| compound | symmetry | theory | result |
|---|---|---|---|
| VMnSb | F4̄3m | DFT (r2SCAN) | unscreened Drude plasma energy 3.70 eV; lowest bulk plasmon energy 16.01 eV; total solar absorptance of an opaque surface 56 %; daylight transmission at 10 nm thickness 34 %; average interband contribution to Im(ε) in the 800–2500 nm range 12 |
| Ni₅SiSb | P4/mmm | DFT (r2SCAN) | unscreened Drude plasma energy 3.76 eV; lowest bulk plasmon energy 18.40 eV; plasmonic FOM (−Re ε/Im ε) at 633 nm 0.43; total solar absorptance of an opaque surface 40 %; daylight transmission at 10 nm thickness 31 %; hyperbolic spectral bandwidth Δ(ħω) 0.00 eV |
| Nb₂RhPd | P4/mmm | DFT (r2SCAN) | unscreened Drude plasma energy 6.79 eV; unscreened plasma energy (minimum over polarisation directions) 6.68 eV; lowest bulk plasmon energy 9.52 eV; plasmonic FOM (−Re ε/Im ε) at 633 nm 0.45; total solar absorptance of an opaque surface 32 %; daylight transmission at 10 nm thickness 17 % |
| LaZnIn₄ | P2₁/m | DFT (r2SCAN) | unscreened Drude plasma energy 4.90 eV; unscreened plasma energy (minimum over polarisation directions) 4.79 eV; lowest bulk plasmon energy 11.55 eV; plasmonic FOM (−Re ε/Im ε) at 633 nm 0.48; total solar absorptance of an opaque surface 28 %; daylight transmission at 10 nm thickness 17 % |
| TaIrSi | P21/m | DFT (r2SCAN) | unscreened Drude plasma energy 1.99 eV; unscreened plasma energy (minimum over polarisation directions) 1.44 eV; lowest bulk plasmon energy 23.38 eV; total solar absorptance of an opaque surface 48 %; daylight transmission at 10 nm thickness 17 %; hyperbolic spectral bandwidth Δ(ħω) 0.00 eV |
| ZrRuSn | P-62m | DFT (r2SCAN) | unscreened Drude plasma energy 1.37 eV; unscreened plasma energy (minimum over polarisation directions) 1.06 eV; lowest bulk plasmon energy 17.11 eV; total solar absorptance of an opaque surface 49 %; daylight transmission at 10 nm thickness 16 %; hyperbolic spectral bandwidth Δ(ħω) 0.00 eV |
| Mg₄RhPtSi₂ | P6̄m2 | DFT (r2SCAN) | unscreened Drude plasma energy 4.84 eV; unscreened plasma energy (minimum over polarisation directions) 0.94 eV; lowest bulk plasmon energy 16.87 eV; total solar absorptance of an opaque surface 48 %; daylight transmission at 10 nm thickness 31 %; hyperbolic spectral bandwidth Δ(ħω) 0.40 eV |
| ScMgIr₂ | P4/mmm | DFT (r2SCAN) | unscreened Drude plasma energy 6.77 eV; unscreened plasma energy (minimum over polarisation directions) 6.67 eV; lowest bulk plasmon energy 14.68 eV; plasmonic FOM (−Re ε/Im ε) at 633 nm 0.05; total solar absorptance of an opaque surface 37 %; daylight transmission at 10 nm thickness 25 % |
| HfMo | Imma | DFT (r2SCAN) | unscreened Drude plasma energy 5.10 eV; unscreened plasma energy (minimum over polarisation directions) 4.19 eV; lowest bulk plasmon energy 13.80 eV; total solar absorptance of an opaque surface 40 %; daylight transmission at 10 nm thickness 21 %; hyperbolic spectral bandwidth Δ(ħω) 0.00 eV |
| Heusler Ni₂TaGa | - | DFT (r2SCAN) | unscreened Drude plasma energy 4.20 eV; lowest bulk plasmon energy 17.56 eV; total solar absorptance of an opaque surface 51 %; daylight transmission at 10 nm thickness 24 %; average interband contribution to Im(ε) in the 800–2500 nm range 24 |
| Y₃ScIn₁₂ | P4/mmm | DFT (r2SCAN) | unscreened Drude plasma energy 5.93 eV; unscreened plasma energy (minimum over polarisation directions) 5.85 eV; lowest bulk plasmon energy 12.17 eV; plasmonic FOM (−Re ε/Im ε) at 633 nm 0.58; total solar absorptance of an opaque surface 29 %; daylight transmission at 10 nm thickness 17 % |
| ScRuIn₃ | Pm3̄m | DFT (r2SCAN) | unscreened Drude plasma energy 2.98 eV; lowest bulk plasmon energy 13.82 eV; total solar absorptance of an opaque surface 47 %; daylight transmission at 10 nm thickness 25 %; average interband contribution to Im(ε) in the 800–2500 nm range 26 |
| Ta₂IrPd | P4/mmm | DFT (r2SCAN) | unscreened Drude plasma energy 6.34 eV; unscreened plasma energy (minimum over polarisation directions) 5.43 eV; lowest bulk plasmon energy 14.65 eV; plasmonic FOM (−Re ε/Im ε) at 633 nm 0.11; total solar absorptance of an opaque surface 38 %; daylight transmission at 10 nm thickness 19 % |
| Ni8Al2P | Immm | DFT (r2SCAN) | unscreened Drude plasma energy 3.59 eV; unscreened plasma energy (minimum over polarisation directions) 2.96 eV; lowest bulk plasmon energy 17.69 eV; plasmonic FOM (−Re ε/Im ε) at 633 nm 0.40; total solar absorptance of an opaque surface 38 %; daylight transmission at 10 nm thickness 29 % |
| TiPt₆Cu₅ | Cmmm | DFT (r2SCAN) | unscreened Drude plasma energy 5.25 eV; unscreened plasma energy (minimum over polarisation directions) 5.01 eV; plasmonic FOM (−Re ε/Im ε) at 633 nm 0.10; total solar absorptance of an opaque surface 34 %; daylight transmission at 10 nm thickness 16 %; hyperbolic spectral bandwidth Δ(ħω) 0.00 eV |
| Zr₅Mn₄Ir | P4/mmm | DFT (r2SCAN) | unscreened Drude plasma energy 2.45 eV; unscreened plasma energy (minimum over polarisation directions) 0.91 eV; lowest bulk plasmon energy 14.75 eV; plasmonic FOM (−Re ε/Im ε) at 633 nm 0.16; total solar absorptance of an opaque surface 40 %; daylight transmission at 10 nm thickness 19 % |